DFT (r2SCAN) run on TiBaTeO6 in Pnma, orthorhombic finished: formation energy = -2.43 eV per atom
DFT (r2SCAN) run on SnCo4Ti4Sb3 in P-43m, cubic finished: formation energy = -0.55 eV per atom